formula  system  method  result
gaseous CF2I  name: difluoroiodomethyl radical  ωB97X-D3(BJ)  Hirshfeld atomic charge of C 0.08 e; partial charge per F atom (Hirshfeld) -0.06 e; Hirshfeld atomic charge of I 0.04 e; C Hirshfeld spin population 0.61; Hirshfeld spin population on each F atom 0.10; I Hirshfeld spin population 0.19
gaseous CCl2I  name: dichloroiodomethyl radical  ωB97X-D3(BJ)  Hirshfeld atomic charge of C -0.08 e; partial charge per Cl atom (Hirshfeld) 0.01 e; Hirshfeld atomic charge of I 0.06 e; C Hirshfeld spin population 0.60; Hirshfeld spin population on each Cl atom 0.14; I Hirshfeld spin population 0.12
gaseous CHBrI⁺  singlet, cation of: bromoiodomethyl radical  ωB97X-D3(BJ)  Hirshfeld atomic charge of C 0.06 e; Hirshfeld atomic charge of H 0.13 e; Hirshfeld atomic charge of Br 0.35 e; Hirshfeld atomic charge of I 0.47 e
gaseous CH⁺  singlet, cation of: methylidyne  ωB97X-D3(BJ)  Hirshfeld atomic charge of C 0.79 e; Hirshfeld atomic charge of H 0.21 e
gaseous CClBr2⁻  singlet, anion of: dibromochloromethyl radical  ωB97X-D3(BJ)  Hirshfeld atomic charge of C -0.24 e; Hirshfeld atomic charge of Cl -0.22 e; partial charge per Br atom (Hirshfeld) -0.27 e
gaseous CF  name: carbon monofluoride  ωB97X-D3(BJ)  Hirshfeld atomic charge of C 0.00 e; Hirshfeld atomic charge of F 0.00 e; C Hirshfeld spin population 0.86; F Hirshfeld spin population 0.14
gaseous CHFCl⁺  singlet, cation of: chlorofluoromethyl radical  ωB97X-D3(BJ)  Hirshfeld atomic charge of C 0.34 e; Hirshfeld atomic charge of H 0.17 e; Hirshfeld atomic charge of F 0.12 e; Hirshfeld atomic charge of Cl 0.38 e
gaseous CFClI⁻  singlet, anion of: chlorofluoroiodomethyl radical  ωB97X-D3(BJ)  Hirshfeld atomic charge of C -0.16 e; Hirshfeld atomic charge of F -0.13 e; Hirshfeld atomic charge of Cl -0.26 e; Hirshfeld atomic charge of I -0.45 e